DFT results

According to HSE12, the (010) surface of YIr2B2 (Fddd) (4.6 Å film) (remark: doubtful: it includes the strain energy of another functional's geometry) has a surface energy σ of 2.11 J/m2. According to DFT-HSE06, Ge-site Pd (Pd_Ge) in hexagonal Ni2Ge (P63/mmc, no. 194) (site fraction 1/12) has a DOS near E_F (about ±0.4 eV) of 0.398 states/eV per atom. At the DFT-HSE06 level, monoclinic Tl5F3Br2 (C2/m, no. 12) shows a theoretical energy band gap of 2.90 eV. At the DFT-PBEsol level, the (010) surface of Sr2GeO4 (Fddd) (5.2 Å film) shows a theoretical energy band gap of 2.91 eV.